According to DFT-PBE, Ta2Se5 (No. 65) (at 2 GPa) has a longest distance from Ta to its first shell of neighbours of 2.645 Å and a change in volume of -3.302 %.
According to DFT-PBEsol, ZrTa5C6 (P2/m) (-2% biaxial strain in the (001) plane) has a longest distance from Ta to its first shell of neighbours of 2.228 Å and a strain normal to the (001) plane of 1.424 %.
At the DFT-r2SCAN level, TaRuSi (No. 46) (+2% biaxial strain in the (001) plane) shows a longest distance from Ta to its first shell of neighbours of 2.946 Å and a strain normal to the (001) plane of -1.828 %.
At the DFT-r2SCAN level, VTaGe4 (No. 26) (+1% uniaxial strain along [001]) shows a longest distance from Ta to its first shell of neighbours of 2.936 Å and a mean transverse strain of -0.281 %.